DFT results

crystal & space group & case & theory & peak figure of merit with holes at 600 K for the lattice scaled from 300 K \\
\hline
Ag2CuTaTe4 & P-42m & temperature: 600, bands: hse06, carriers: holes, doping: 19 & derived from AMSET without the carriers' screening of phonons (r2SCAN's bands fitted to HSE06's, with spin-orbit coupling), and from the phonons' Boltzmann equation (r2SCAN) & 0.78 \\